DFT results

compound	case	functional	remark	result
otherwise H-covered InN(0001)	reaction Ga(CH3)3(g) + NH2* → NH(Ga(CH3)2)* + CH4(g) (exchange with a surface group; the two bonds swap partners) at a surface In atom, H on three top atoms in four, a neighbouring In bears H, 1.30 nm² cell	transition-state theory on r2SCAN+rVV10	not checked against measurements; other bonds change too; the surface rearranged as it relaxed	log10 of the number of barrier crossings per second per free site from the gas at 1 Torr, 400 °C -2.8; log10 of the number of barrier crossings per second per free site from the gas at 1 Torr, 550 °C -2.2; log10 of the number of barrier crossings per second per free site from the gas at 1 Torr, 700 °C -1.7
clean Rh(111) single-crystal surface	ordered monolayer of the phosphonic acid C11H26NO3P (R-PO(OH)2 → RPO3H* + ½ H2, R = 11-aminoundecyl), 2-molecule cell, 4.6 molecules/nm²	BEEF-vdW on rev-vdW-DF2 geometries	this kind of calculation missed its lab check; such changes were mostly too negative	WF shift vs. uncoated substrate -1.40 eV
β-Si3N4(10-10) (4.5 NH2/nm², 4.5 NH/nm²)	C atom (bonded to 3 H and In; C-In 2.19 Å) of intact adsorbed InMe3, at a coverage of 0.76/nm²	HSE06 ΔSCF on r2SCAN+rVV10 geometries	not checked against measurements	C 1s XPS chemical shift vs. gas-phase In(CH3)3 (C bonded to 3 H and In) -1.84 eV
near-interface Ga dangling bond (3 × N back bonds) with OH added, SiO2 on polar Al0.25Ga0.75N faces	Al0.25Ga0.75N side of interface 1 with SiO2 (Al0.25Ga0.75N(0001), metal polarity), distance 0.6 Å	TASK	one site in one model; one charge is only metastable; a lower structure may be missing; the passivant also bonds to other atoms; the same calculation in HSE06 missed its lab check	(+2/+1) charge transition level above the VBM of Al0.25Ga0.75N -0.57 eV; (+2/0) charge transition level above the VBM of Al0.25Ga0.75N -0.68 eV; (+1/0) charge transition level above the VBM of Al0.25Ga0.75N -0.79 eV